First-principles data

Formula, Space group, Case, Functional, Result
Cr4Al5, I4/mmm, -, DFT-PBEsol, average DOS within approximately ±0.4 eV of the Fermi level 0.981 states/eV per atom; spin polarization P close to the Fermi level -5.96 %; ω_max(Γ) of the simulation cell 392.8 cm^-1; maximum local spin moment 0.630 μB
BaCuSi(100) slab, P4/nmm, slab thickness = 8.3 Å, DFT (r2SCAN), avg. NN distance r_NN 2.619 Å; vertical distance between the film's topmost and bottommost nuclei 6.562 Å; shortest interatomic distance 2.247 Å